## adsorbate-free Ir(111), surface Ir atom (bonded to 9 Ir, and to C of the adsorbate; 0.1 Å above the adsorbate-free surface's top heavy atom) beside the adsorbed product of the step Me* → CH2* + H* (earlier: Me is adsorbed alone), θ = 0.98 nm⁻²
r2SCAN+rVV10 results
remark: the product may have lower forms
min. Ir-Ir bond distance: 2.67 angstrom
largest bonded Ir–Ir distance: 2.78 angstrom
Ir–C bond length to the adsorbate: 2.05 angstrom